DFT results

Compound	System	Theory	Computed least direct gap [eV]
monazite-type strontium chromate	on the r2SCAN structure	CAM-B3LYP	7.50